Computed values

An N atom (bonded to 2 C and Hf, and to Hf of the surface) of intact adsorbed Hf(NEtMe)4 on surface-fluorinated (-111)-oriented monoclinic HfO2 (fluorine areal density 18.3 nm⁻²) (areal coverage of 0.76 per square nanometer) was studied in HSE06 ΔSCF on r2SCAN+rVV10 geometries (remark: not checked against measurements; the surface is metastable, as it has a lower form; a bond of the surface opens), where its EB(N 1s) − EB(N 1s of N bonded to 2 C and one Hf in gaseous TEMAH) equals 2.40 eV. Hf on Al's site next to a vacancy of N in wurtzite AlN [P63mc] (charge -2, atom: N with 3 Al at 1.85 to 1.89 Å and 1 Hf at 2.18 Å, 2.2 Å from the defect) was studied in PBEsol ΔSCF on r2SCAN geometries (remark: such values missed their lab check), where its N 1s core-electron binding energy shift (ΔCEBE) relative to the pristine lattice equals -1.20 eV. Within r2SCAN ΔSCF on HSE06 geometries, an N atom (bonded to 3 Si at 1.69 to 1.78 Å; 4.3 Å from the defect's centre; 1.7 Å into the amorphous Si2N2O from the interface) at an N vacancy (charge +1; 0.7 Å into the amorphous Si2N2O from the interface) in a stack of Si2N2O on Si(001) (remark: atoms' shifts narrowly missed their lab check; one small model of the interface; atoms move off their sites; not converged with the cell's size) is found to have a N 1s chemical shift relative to the same atom in the absence of the defect of 0.00 eV. An N atom (in C5H16NSi, which has no bond to the surface; bonded to H, 2 C and Si; donating an H bond to O) of reacted SiMe3(NMe2) (turned into C5H16NSi (with H from the slab, with no bond to the surface)) on amorphous Ta2O5 surface with OH at an areal density of 4.7 nm⁻² (areal coverage of 0.79 per square nanometer) was studied in PBEsol ΔSCF on r2SCAN+rVV10 geometries (remark: not checked against measurements; one small patch, and a learned potential made the glass; the surface is metastable, as it has a lower form; other products may be lower), where its ΔBE(N 1s) vs. N bonded to 2 C and 1 Si in Me3SiNMe2(g) equals 1.97 eV. An N atom (bonded to 2 O and La of the surface) of reacted NF3 (split into NO (with O from the slab, on La and O) and 3 × F (on La)) on bare hexagonal La2O3(0001) surface (areal coverage of 0.83 per square nanometer) was studied in PBEsol ΔSCF on r2SCAN+rVV10 geometries (remark: not checked against measurements; other products may be lower; a little less sure, as it converged slowly), where its N 1s core-level shift with respect to N bound to 3 F atoms in gaseous NF3 equals -6.96 eV. Within HSE06 ΔSCF, an N atom (bonded to 4 Ga at 1.91 to 1.97 Å; 2.6 Å from the defect's centre; 1.6 Å into the GaN from the interface at the Ga face (0001) of GaN) at an N vacancy with added F (charge 0; 2.2 Å into the GaN from the interface at the Ga face (0001) of GaN) in a stack of pseudomorphic Al0.25Ga0.75N/GaN(0001) (remark: atoms' shifts narrowly missed their lab check; one small model of the interface; the alloy is an ordered stand-in) is found to have a N 1s chemical shift relative to the same atom in the absence of the defect of 0.00 eV. Within HSE06 ΔSCF on r2SCAN geometries, a defect pair of an interstitial Be atom and a Ca substitutional on Ga in alpha-GaN (charge +1, atom: N with 1 Be at 1.59 Å, 3 Ga at 1.98 Å and 1 Ca at 2.29 Å, 1.6 Å from the defect) (remark: such values missed their lab check) is found to have a N 1s core-electron binding energy shift (ΔCEBE) relative to the pristine lattice of 0.50 eV. An N atom (in C4H13N2Si; bonded to 2 C and Si; accepting an H bond from O; one of 2 alike) of the adsorbed product of the step O-H* + SiH(NMe2)3 → O-SiH(NMe2)2* + HNMe2 on (0001)-oriented α-Al2O3 with its surface hydroxylated to 15.3 bridging OH per nm² (areal coverage of 0.73 per square nanometer) was studied in PBEsol ΔSCF on r2SCAN+rVV10 geometries (remark: not checked against measurements; the product may have lower forms), where its EB(N 1s) − EB(N 1s, N bonded to 2 C and Si in gas-phase SiH(NMe2)3) equals -0.79 eV. Within r2SCAN ΔSCF on r2SCAN+rVV10 geometries, an N atom (in C6H18N3Sn; bonded to 2 C and Sn) of the adsorbed product of the step Sn(NMe2)4 → Sn(NMe2)3* + NMe2* on clean Ge(100)-p(2×2) surface with asymmetric dimers (areal coverage of 0.78 per square nanometer) (remark: not checked against measurements; the product may have lower forms) is found to have a N 1s core-level shift (CLS) referenced to N with 2 C and one Sn as bonded neighbors in the isolated Sn(NMe2)4 molecule of 0.00 eV, a N 1s core-electron binding-energy shift excluding final-state relaxation, relative to N coordinated by 2 C and Sn in gas-phase Sn(NMe₂)₄ of 1.67 eV and a final-state (screening) part of the N 1s shift relative to N bonded to 2 C and Sn in gaseous Sn(NMe2)4 of -1.67 eV. An N atom (bonded to 2 C and Si, and to Ta of the surface; one of 2 alike) of intact adsorbed SiH2(NEt2)2 on bare cubic TaN(100), distorted (coverage 0.65 per nm²) was studied in PBEsol ΔSCF on r2SCAN+rVV10 geometries (remark: not checked against measurements; the thin slab distorts; the surface is metastable, as it has a lower form; the slab is probably too thin, so it may be 0.4 eV off; the hole is probably overscreened in this small cell), where its core-level N 1s binding-energy shift (relative to N bonded to 2 C and Si in gaseous SiH2(NEt2)2, after adding the adsorbate-free surface's work function) equals -0.29 eV. An N atom (bonded to 2 C and Ta) of intact adsorbed Ta(NtBu)(NEt2)3 on bare (001) surface of C54-TiSi2 (areal coverage of 0.64 per square nanometer) was studied in r2SCAN ΔSCF on r2SCAN+rVV10 geometries (remark: not checked against measurements; the thin slab distorts; the surface is metastable, as it has a lower form; partly dissociated, with a bond stretched by over 18%; at best metastable, as a reacted form is lower; a bond of the surface opens; a charge-transfer final state, so the main line may lie higher), where its core-level N 1s binding-energy shift (relative to N bonded to 2 C and Ta in gaseous Ta(NtBu)(NEt2)3, after adding the adsorbate-free surface's work function) equals -1.08 eV and its final-state (screening) part of the N 1s shift (relative to N bonded to 2 C and Ta in gaseous Ta(NtBu)(NEt2)3, after adding the adsorbate-free surface's work function) equals -1.96 eV. An N atom (bonded to 2 C and Hf) of intact adsorbed HfCp(NMe2)3 on adsorbate-free Rh (111) facet (areal coverage of 1.01 per square nanometer) was studied in RPBE ΔSCF on r2SCAN+rVV10 geometries (remark: not checked against measurements; partly dissociated, with a bond stretched by over 18%; the hole is probably overscreened in this small cell; a charge-transfer final state, so the main line may lie higher), where its core-level N 1s binding-energy shift (relative to N bonded to 2 C and Hf in gaseous HfCp(NMe2)3, a mean over 3 such atoms, after adding the adsorbate-free surface's work function) equals 0.24 eV. An N atom (in C6H18HfN3; bonded to 2 C and Hf; one of 3 alike) of the adsorbed product of the step O-H* + Hf(NMe2)4 → O-Hf(NMe2)3* + HNMe2 on wurtzite ZnO(10-10) hydroxylated to 3.0 terminal and 3.0 bridging OH plus 3.0 adsorbed H2O per nm² (areal coverage of 0.75 per square nanometer) was studied in HSE06 ΔSCF on r2SCAN+rVV10 geometries (remark: not checked against measurements; the product may have lower forms), where its N 1s core-level shift with respect to N bound to 2 C and Hf in gas-phase Hf(NMe2)4 equals -0.98 eV. An N atom (bonded to 2 Si at 1.62 to 1.68 Å with an angle of 132°; 4.0 Å from the defect's centre; 0.4 Å into the amorphous Si3N4 from the interface) at a Si vacancy (charge 0; 2.5 Å into the Si from the interface) in a stack of Si3N4/Si(001) interface was studied in PBEsol ΔSCF on HSE06 geometries (remark: atoms' shifts narrowly missed their lab check; one small model of the interface; atoms move off their sites), where its N 1s chemical shift relative to the same atom in the absence of the defect equals 0.52 eV, its initial-state contribution to the N 1s core-level shift relative to the same atom without the defect equals 0.64 eV and its final-state relaxation contribution to the N 1s BE shift vs. the same atom with no defect equals -0.12 eV. Within HSE06 ΔSCF on r2SCAN+rVV10 geometries, an N atom (bonded to 2 C and Hf; one of 2 alike) of intact adsorbed Hf(NMe2)4 on hydroxylated (001) surface of anatase TiO2 with 4.7 terminal OH groups per nm² (areal coverage of 0.78 per square nanometer) (remark: not checked against measurements; the real surface's full reconstruction is left out; at best metastable, as a reacted form is lower) is found to have a N 1s core-level shift with respect to N bound to 2 C and Hf in gas-phase Hf(NMe2)4 of -0.05 eV. Within PBEsol ΔSCF on r2SCAN+rVV10 geometries, an N atom (in C2H6N; bonded to 2 C, and to Si of the surface) of reacted HfCp(NMe2)3 (split into C9H17FHfN2 (with F from the slab, with no bond to the surface) and C2H6N (on Si)) on Si(100)-(2×1) with two F atoms per dimer, one at each end (areal coverage of 0.85 per square nanometer) (remark: not checked against measurements; other products may be lower) is found to have a N 1s binding-energy shift relative to gas-phase HfCp(NMe2)3 (N bonded to 2 C and Hf), averaged over 3 atoms of this kind of 1.01 eV. Within HSE06 ΔSCF on r2SCAN+rVV10 geometries, an N atom (in C2H9N2Si; bonded to 2 H and Si; accepting an H bond from O, donating an H bond to O) of the adsorbed product of the step O-SiH(NMe2)2* + NH3 → O-SiH(NH2)(NMe2)* + HNMe2 (earlier: SiH(NMe2)3 binds at O-H and loses NMe2 as HNMe2) on α-cristobalite SiO2(101) surface with 4.9 single silanol groups per nm² (areal coverage of 0.61 per square nanometer) (remark: not checked against measurements; the product may have lower forms) is found to have a N 1s core-level shift with respect to N bound to 3 H atoms in gaseous NH3 of -0.69 eV. An N atom (in C2H7NSi; bonded to 2 C and Si) of the adsorbed product of the step N-SiH(NMe2)2* + H → N-SiH(NMe2)* + HNMe2 (earlier: SiH(NMe2)3 binds at N-H and loses NMe2 as HNMe2) on β-Si3N4(0001) with 6.0 NH2 and 6.0 NH per nm² (coverage 0.67 per nm²) was studied in r2SCAN ΔSCF on r2SCAN+rVV10 geometries (remark: not checked against measurements; the product may have lower forms), where its EB(N 1s) − EB(N 1s, N bonded to 2 C and Si in gas-phase SiH(NMe2)3) equals -1.00 eV, its initial-state contribution to the N 1s core-level shift relative to N bonded to 2 C and Si in gas-phase SiH(NMe2)3 equals 0.13 eV and its screening contribution to the N 1s binding-energy shift relative to N bonded to 2 C and Si in tris(dimethylamino)silane vapour equals -1.13 eV. An N atom (bonded to 1 Al at 1.89 Å and 3 Ga at 1.93 to 1.98 Å; 3.9 Å from the defect's centre; 1.4 Å into the Al0.25Ga0.75N from the interface at the metal face (0001) of Al0.25Ga0.75N) at interstitial H (charge -1; 2.6 Å into the Al0.25Ga0.75N from the interface at the metal face (0001) of Al0.25Ga0.75N) in a stack of Si3N4 on polar Al0.25Ga0.75N surfaces was studied in r2SCAN ΔSCF on HSE06 geometries (remark: atoms' shifts narrowly missed their lab check; one small model of the interface), where its N 1s chemical shift relative to the same atom in the absence of the defect equals -0.33 eV. An N atom (bonded to 2 C and Sn, and to Ni of the surface; one of 2 alike) of intact adsorbed Sn(NMe2)4 on bare Pnma-NiSi(010) (shortest cell edge along b) (areal coverage of 0.44 per square nanometer) was studied in r2SCAN ΔSCF on r2SCAN+rVV10 geometries (remark: not checked against measurements; the thin slab distorts; the surface is metastable, as it has a lower form; at best metastable, as a reacted form is lower), where its Fermi-referenced nitrogen 1s binding energy plus the adsorbate-free surface's work function, minus the 1s binding energy of nitrogen bonded to 2 C and Sn in gaseous Sn(NMe2)4 equals -1.41 eV, its ΔEB(N 1s), initial-state part (vs. N bound to 2 C and Sn in gas-phase Sn(NMe2)4, adsorbate-free surface WF added) equals 1.01 eV and its final-state (screening) part of the N 1s shift (relative to N bonded to 2 C and Sn in gaseous Sn(NMe2)4, after adding the adsorbate-free surface's work function) equals -2.42 eV. Within PBEsol ΔSCF on r2SCAN+rVV10 geometries, an N atom (in C6H18N3Ti; bonded to 2 C and Ti, and to In of the surface; one of 2 alike) of the adsorbed product of the step O-H* + Ti(NMe2)4 → O-Ti(NMe2)3* + HNMe2 on hydroxylated bixbyite In2O3(111) surface with 3.4 bridging OH groups per nm² (areal coverage of 0.56 per square nanometer) (remark: not checked against measurements; the product may have lower forms) is found to have a N 1s binding energy shift relative to N bonded to 2 C and Ti in gas-phase TDMAT of -0.47 eV. Within r2SCAN ΔSCF on r2SCAN+rVV10 geometries, an N atom (bonded to 2 C and Zr; one of 2 alike) of intact adsorbed Zr(NEtMe)4 on ZrO2(-111) (monoclinic, clean surface) (areal coverage of 0.75 per square nanometer) (remark: not checked against measurements) is found to have a N 1s core-level shift (CLS) referenced to N bonded to 2 C and Zr in a free Zr(NMeEt)4 molecule of -0.49 eV, an initial-state part of the N 1s shift (relative to N bonded to 2 C and Zr in gaseous Zr(NEtMe)4) of 0.46 eV and a final-state (screening) part of the N 1s shift (relative to N bonded to 2 C and Zr in gaseous Zr(NEtMe)4) of -0.95 eV. Within HSE06 ΔSCF on r2SCAN+rVV10 geometries, an N atom (in C6H18AlN3; bonded to 2 C and Al; one of 2 alike) of reacted Al(NMe2)3 (inserted into a surface Ge-Si bond) on Si0.5Ge0.5(100)-2×1 with 1 ML of H (one on every dimer atom) (areal coverage of 0.82 per square nanometer) (remark: not checked against measurements; one random arrangement of the alloy; other products may be lower) is found to have a binding-energy shift of the N 1s photoelectron peak relative to N attached to 2 C and one Al in gaseous tris(dimethylamino)alane of -1.38 eV. An N atom (bonded to 2 C and Zr, and to Mo of the surface; one of 3 alike) of intact adsorbed Zr(NEtMe)4 on adsorbate-free Mo (110) facet (areal coverage of 0.65 per square nanometer) was studied in r2SCAN ΔSCF on r2SCAN+rVV10 geometries (remark: not checked against measurements), where its core-level N 1s binding-energy shift (relative to N bonded to 2 C and Zr in gaseous Zr(NEtMe)4, after adding the adsorbate-free surface's work function) equals 0.53 eV, its initial-state part of the N 1s shift (relative to N bonded to 2 C and Zr in gaseous Zr(NEtMe)4, after adding the adsorbate-free surface's work function) equals 2.61 eV and its final-state (screening) part of the N 1s shift (relative to N bonded to 2 C and Zr in gaseous Zr(NEtMe)4, after adding the adsorbate-free surface's work function) equals -2.08 eV.